Simulation summary

Formula; Symmetry; Case; Method; Remark; Result
Pb4Cd4S7Se; P3m1; -; r²SCANh; -; calculated min. direct gap 1.800 eV
ZrMo2Se8; P-3m1; -; HSE06+D3(BJ); -; calculated bandgap 0.57 eV
PdPtOCl2; C2/c; -; r2SCAN; -; "lattice constant a 9.094 Å; lattice parameter b 9.145 Å; cell length c 6.640 Å; mass per unit volume 6.312 g/cm^3; mean nearest-neighbor separation 2.144 Å; conventional unit cell angle β 132.3 deg"
Ga₅N₂P₂As; Imm2; -1% strain applied along the [010] axis; rSCAN; -; calculated min. direct gap 0.728 eV
C₈H₆BrN; P-1; -; HSE06+D3; -; calculated min. direct gap 4.601 eV
Ga₂Se₂Te; I4₁md; -; HSE06; -; calculated bandgap 2.66 eV
Mn3Ru3Pt2Ni2; P4mm; on the lattice of Mn3Fe3Pt2Ni2; PBEsol; -; magnetic moment per atom 1.01 μB/atom
LaAgF₄; P4/mmm; -; PBEsol+U+D3(BJ); -; bulk modulus K 83 GPa
BaLi2O2; I41/amd; -; r2SCAN; -; "mass per unit volume 3.842 g/cm^3; mean nearest-neighbor separation 1.978 Å; lattice constant a 5.580 Å; cell length c 10.17 Å; average of the 2 shortest interatomic distances from the Li site 1.806 Å"
FePd₂Rh; I-4m2; -; HSE06; -; magnetic moment per atom 1.29 μB/atom
Cs₄SrCaMg₂Bi₄; P1; -; LDA; doubtful: it includes the strain energy of another functional's geometry; relative energy vs. I-42m ordering 8.572 meV per atom
InGaCrAlO₆; R3; all spins aligned parallel; PBEsol+U; -; largest local spin magnetic moment μ_spin 2.898 Bohr magnetons
Ag5PO4Te; P4/nmm; -; HSE06; -; atomic volume 16.9 Å³ per atom
HgCd₂SSe₂; Cm; -; DD-RSH-CAM; -; calculated bandgap 1.31 eV
Ba₂Y₂O₅; P4/mmm; -; HSE06; -; effective mass of electrons 0.71 m0
ZrTeClI; R3m; -; rVV10; doubtful: the cell is unstable against strain in DFT; "C11 56.87 GPa; C12 65.22 GPa; C13 14.09 GPa; C33 30.72 GPa; C44 7.57 GPa"